Calculated properties

hybrid DFT (HSE06) run on zinc blende GaP (space group F-43m), Cu_Ga center, charge 0, spin 1, about C3v symmetry, nucleus: P with 1 Cu at 2.27 Å and 3 Ga at 2.34 Å, 2.27 Å from the atom with the most spin (remark: sensitive to the k-mesh; rough, as it's sensitive to the k-mesh; the isotropic part lacks core polarization) finished: isotropic component of the phosphorus-31 hyperfine tensor = -9.08 MHz, axial hyperfine parameter b of phosphorus-31 (with A∥ = a + 2b) = -4.93 MHz